TiIn (space group Pmma) by HSE06 hybrid DFT (remark: doubtful: it includes the strain energy of another functional's geometry) => energy of formation -0.13 eV per atom
Ti2Co2Cu (space group Immm) by DFT (PBEsol) => lowest optical phonon at the zone centre (negative if imaginary) 100.5 cm⁻¹